Computed values

At the GGA-PBE level, the (10-11) face of ilmenite nickel titanate (8.4 Å slab) shows a VBM depth below vacuum of 5.78 eV.
According to GGA-PBEsol, Zn2HfGeO6 [R3, #146] has an average electron effective mass of 0.30 mₑ.
According to PW91, the (010) face of VPtNi [Imm2, #44] (9.1 Å slab) (remark: doubtful: it includes the strain energy of another functional's geometry) has a γ_surf of 2.91 J/m^2.
According to r²SCAN, a Si substitutional on B in GaAl2BP4 [Pmm2, #25] (substitution level 1/4) has an a-axis length of 3.704 Å, a lattice parameter b of 3.758 Å, a lattice constant c of 10.61 Å, a mean dopant-site bond length (CN = 4) of 2.333 Å and a change in average atomic volume of 2.198 %.
At the PBEsol+D3(BJ) level, a neutral Sn interstitial in cubic BaSnO3 [Pm-3m] (35-atom cell, from the pure elements) (remark: doubtful: it includes the strain energy of another functional's geometry) shows a defect formation energy of 7.96 eV.
At the SevenNet-0+D3(BJ) (machine-learned potential) level, an O substitutional on N (site 3 of 6) in ordered Ga0.5Al0.5N [P3m1, #156] (substitution level 1/24) shows a substitution energy of -1.90 eV.
At the LDA (VWN) level, the (001) face of Cu2As [P4/nmm, #129] (17.8 Å slab) (remark: doubtful: it includes the strain energy of another functional's geometry) shows a γ_surf of 1.03 J/m^2.
According to HSE06@PBE, a sheet of Ge2BiSb3Te8 [Pm, #6] (1L) has a calculated minimum direct band gap of 0.895 eV.